{"compound": "rhombohedral AcHO", "space_group": "R-3m", "method": "r2SCAN meta-GGA", "enthalpy of formation [eV atom⁻¹]": -2.36}